Calculated properties

At the r2SCAN+rVV10 level, Hg<sub>4</sub>TeSe<sub>2</sub>S in I-42m (remark: only rough, in a semimetal) shows an ω<sub>p</sub>,mid/ω<sub>p</sub>,max (principal values) of 0.85.

According to r2SCAN, L10 CoPt in P4/mmm has an ω<sub>p</sub>,mid/ω<sub>p</sub>,max (principal values) of 1, a planar-surface α<sub>s</sub> of 32 %, a visible light transmittance of a film 10 nm thick of 16 %, a −ε<sub>1</sub>/ε<sub>2</sub> at 300 nm of 0.53, a reflectance (300 nm) of 54 % and a reflectance contrast between polarisations at 300 nm of 0 points.